Crystal; Symmetry; Method; Result
Sc4GeC2Sb; No. 187; r2SCAN; "permittivity at 633 nm (ε1) -2.0; permittivity at 633 nm (ε2) 17"
lutetium (Lu); No. 166; r2SCAN; "colour CIELAB (L*) 77; colour CIELAB (a*) 1; colour CIELAB (b*) 1; colour CIELAB (C*) 2"
NaH2AsO4·H2O; P212121; r2SCAN; energy of formation -1.33 eV per atom
Li3Cr3GeO8; No. 166; r2SCAN+U; "hole mass (in the ab plane) 4.6 m_e; hole mass (along c) 8.5 m_e"